r2SCAN run on cubic Mo₃Al (#223), ruthenium diffusing by the vacancy mechanism, on the Mo sublattice, in a pair with one Mo vacancy finished: Bader charge of Ru in the lowest-energy configuration = -1.50 e, magnetic moment of the ruthenium atom in the minimum-energy configuration = 0 μB, relaxation volume Ω_rel of the lowest-energy state = -6.4 Å^3, shortest Ru-Mo distance in the lowest-energy state = 2.48 Å, shortest Ru-Al distance in the lowest-energy state = 2.70 Å
r2SCAN run on trigonal Ni₂Al₃ (#164), ruthenium diffusing by the vacancy mechanism, on the Ni sublattice, in a pair with one Ni vacancy finished: Bader charge of Ru in the lowest-energy configuration = -4.12 e, magnetic moment of the ruthenium atom in the minimum-energy configuration = 0 μB, relaxation volume Ω_rel of the lowest-energy state = 4.4 Å^3, shortest Ru-Al distance in the lowest-energy state = 2.43 Å, shortest Ru-Ni distance in the lowest-energy state = 2.77 Å
r2SCAN on r2SCAN+rVV10 geometries run on bare Ru(0001) surface, surface Ru atom (bonded to 9 Ru, and to 2 C of the adsorbate; 0.1 Å above the adsorbate-free surface's top heavy atom) beside intact adsorbed Pt(MeCp)Me3, at a coverage of 0.99/nm² (remark: partly dissociated, with a bond stretched by over 18%; at best metastable, as a reacted form is lower) finished: net Bader charge of the ruthenium atom in the ground state = 0.12 e, final-state Bader charge of Ru, including the core-hole charge = -0.17 e
r2SCAN on r2SCAN+rVV10 geometries run on hydroxylated alpha-phase Al₂O₃ (0001) with 15.3 × 10¹⁴ bridging OH groups per cm², Ru atom (in a molecule with no bond to the surface; bonded to 10 C) of intact adsorbed RuCp2, at a coverage of 0.73/nm² finished: net Bader charge of the ruthenium atom in the ground state = 0.56 e, final-state Bader charge of Ru, including the core-hole charge = 0.36 e, adsorbate Bader electron gain in the core-hole state (overstates charge transfer) = 0.06
r2SCAN run on an extra Ru atom in amorphous As2Se3, charge 0, mean over cells' lowest sites (remark: a learned potential made the glass; the guest binds to a flaw of the glass in some cells) finished: net Bader charge of Ru = 0.33 e, total magnetisation = 1 μB
r2SCAN run on Ru interstitial in a-Sc₂O₃, q = +3, ensemble mean over amorphous models, lowest-energy site in each (remark: a learned potential made the glass) finished: net Bader charge of Ru = 1.38 e, total magnetisation = 2 μB
r2SCAN on r2SCAN+rVV10 geometries run on bare Ta(110) surface, Ru atom (in C5H5Ru; bonded to 5 C, and to 4 Ta of the surface) of the adsorbed product of the step RuCp2 → Ru(C5H5)* + C5H5*, at a coverage of 0.81/nm² (remark: the product may have lower forms) finished: net Bader charge of the ruthenium atom in the ground state = -0.71 e, final-state Bader charge of Ru, including the core-hole charge = -0.86 e, adsorbate Bader electron gain in the core-hole state (overstates charge transfer) = 1.09